Simulation summary

Compound; System; Functional; Remark; Result
(101) surface of α-cristobalite SiO₂ with a single-silanol density of 4.9 nm⁻²; "etch step (*O)2SiF2 + H2O(g) + H2O(g) → (*O)SiF2(OH) + *OH + H2O(g) (H2O breaking the Si-O back bond, with a second H2O as the proton's relay; once the site has reacted with 1 HF), simulation cell of 1.63 nm²"; HSE06-D3(BJ)//r²SCAN+rVV10 with a CCSD(T) cluster correction; "r2SCAN+rVV10 missed its lab check on barriers; a higher saddle may lie on the way; the saddle covers only a later part of the step; the saddle covers only part of the step"; "barrier height ΔE‡ above the adsorbed pre-reaction complex 1.15 eV; ΔE‡ measured from the separated reactants -0.18 eV; transition-state energy relative to the adsorbed products 0.49 eV; largest forward energy span between any two states of the reaction profile, including desorption 1.21 eV"
bare amorphous Al2O3; reaction SiMe3(NMe2) → SiMe3* + NMe2* (SiMe3(NMe2) = (dimethylamino)trimethylsilane), 1.11 nm² cell; HSE06-D3(BJ)//r²SCAN+rVV10; "r2SCAN+rVV10 missed its lab check on barriers; one patch of a glass that a learned potential made"; "barrier height measured from the adsorbed state 0.35 eV; transition-state energy referenced to the reactants at infinite separation -1.63 eV"
Si(111) slab whose topmost Si atoms each carry one H; reaction Si-H* + AlMe3 → Si-AlMe2* + CH4 (ligand exchange on a hydrogen-ended surface), in-plane supercell area of 1.15 nm²; HSE06-D3(BJ)//r²SCAN+rVV10; not checked against measurements; "intrinsic activation energy (adsorbed state to transition state) 1.03 eV; E(TS) − E(separated reactants) 0.48 eV; transition-state energy relative to the adsorbed products 1.52 eV; maximum rise in energy from any state to a later one on the full reaction and desorption profile 1.03 eV"
amorphous Ta2O5 with 4.7 OH per nm²; reaction Mo(CO)6 → Mo(CO)5* + CO, 1.27 nm² cell; rev-vdW-DF2//r²SCAN+rVV10; "r2SCAN+rVV10 missed its lab check on barriers; one patch of a glass that a learned potential made; the slab has a lower form"; "barrier height measured from the adsorbed state 1.27 eV; transition-state energy referenced to the reactants at infinite separation 0.66 eV"
Si₀.₅Ge₀.₅(100)-2×1 with one H saturating the dangling bond of each dimer atom; etch step (*Ge)(*GeH)(*Si)SiH + HCl(g) → (*GeH)(*Si)SiHCl + *GeH (HCl breaking the Si-Ge back bond), 1.22 nm² surface cell, reaction at Si breaking its 2.40 Å bond, initial-state bond distances 1.49 Å (H), 2.36 Å (Si), 2.40 Å (Ge) and 2.45 Å (Ge); rev-vdW-DF2//r²SCAN+rVV10; "r2SCAN+rVV10 missed its lab check on barriers; a lower path may exist; one random arrangement of the alloy"; "barrier height ΔE‡ above the adsorbed pre-reaction complex 1.25 eV; ΔE‡ measured from the separated reactants 1.05 eV; activation energy of the reverse reaction 1.09 eV; effective barrier (largest energy rise from an earlier to a later state along the pathway) 1.25 eV"
Ge(100)-(2×1), with one SH and one H on each dimer, and every SH on the same side of the row; etch step (*Ge)2(*GeH)Ge(SH) + HF(g) + HF(g) → (*Ge)2(*GeH)GeF + HF(g) + H2S(g) (HF replacing SH, with a second HF as the proton's relay), at a site where one Ge atom starts bonded to S at 2.26, Ge at 2.45, Ge at 2.46, Ge at 2.50 Å, 1.28 nm² cell; HSE06-D3(BJ)//r²SCAN+rVV10; r2SCAN+rVV10 missed its lab check on barriers; "barrier height measured from the adsorbed state 0.94 eV; energy of the TS referenced to the separated reactants 0.14 eV; ETS − E_products(ads) 0.57 eV; effective activation energy Ea,eff (largest uphill climb from any state to a later one, desorption included) 1.14 eV"
β-Si3N4(0001) with 6.0 NH2 and 6.0 NH per nm²; "reaction N-SiH(NMe2)2* + N2H4 → N-SiH(NMe2)(NHNH2)* + HNMe2 (co-reactant's ligand exchange; following N-H* + SiH(NMe2)3 → N-SiH(NMe2)2* + HNMe2; the grafted Si is bonded to one NH of the surface), 1.50 nm² cell"; ωB97M-V//r²SCAN+rVV10 with a CCSD(T) cluster correction; "r2SCAN+rVV10 missed its lab check on barriers; a higher saddle may lie on the way"; "ΔE‡ (from the adsorbed state) 1.76 eV; apparent barrier referenced to separated reactants 1.26 eV; barrier for the back reaction of the adsorbed products 1.49 eV; maximum uphill energy along the full pathway through desorption, from any state to any later one 1.76 eV"
bare anatase TiO₂ (101) slab; reaction SiMe3(NMe2) → SiMe3* + NMe2* (dissociative adsorption), A = 1.16 nm² per surface cell; rev-vdW-DF2//r²SCAN+rVV10; r2SCAN+rVV10 missed its lab check on barriers; "ΔE‡ (from the adsorbed state) 0.82 eV; apparent barrier referenced to separated reactants -0.19 eV; reverse reaction barrier 0.83 eV; overall reaction barrier, maximum energy rise from any state to a subsequent state 0.82 eV"
bare C54-TiSi2(001); "reaction HfCp2Me2 → C12H15Hf* + H* (by C-H scission; HfCp2Me2 = bis(cyclopentadienyl)dimethylhafnium), 1.57 nm² cell"; rev-vdW-DF2//r²SCAN+rVV10; "r2SCAN+rVV10 missed its lab check on barriers; a lower, reacted state exists; the slab has a lower form"; barrier height measured from the adsorbed state 0.56 eV
monoclinic ZrO₂(001) with a bridging hydroxyl coverage of 7.5 OH/nm²; reaction O-H* + Ti(OiPr)4 → O-Ti(OiPr)3* + iPrOH (first ligand exchange), A = 1.07 nm² per surface cell; rev-vdW-DF2//r²SCAN+rVV10; "r2SCAN+rVV10 missed its lab check on barriers; crowded by its periodic images"; "ΔE‡ (from the adsorbed state) 0.14 eV; apparent barrier referenced to separated reactants -1.79 eV; barrier for the back reaction of the adsorbed products 0.01 eV"
bare WC(0001), ending in W; reaction aniline → NHPh* + H* (by N-H scission), A = 0.88 nm² per cell; optB88-vdW//r²SCAN+rVV10; r2SCAN+rVV10 missed its lab check on barriers; "barrier height measured from the adsorbed state 0.94 eV; transition-state energy referenced to the reactants at infinite separation -1.98 eV"